First-principles data

formula  symmetry  system  method  remark  result
Sr2CaMoO6  P21/c  Sr on Ca's site, in the growth that favours it most  r²SCAN with HSE06 band edges  further charges may be stable  energy of formation for net charge 0 with the electron chemical potential at the VBM 0.34 eV
ordered CdTe₀.₇₅Se₀.₂₅  No. 25  fluorine-on-selenium substitution, in the growth that favours it most  r²SCAN+rVV10 with HSE06 band edges  -  energy of formation for net charge +1 with the electron chemical potential at the VBM 0.32 eV; energy of formation for net charge 0 with the electron chemical potential at the VBM 1.66 eV; energy of formation for net charge -1 with the electron chemical potential at the VBM 2.48 eV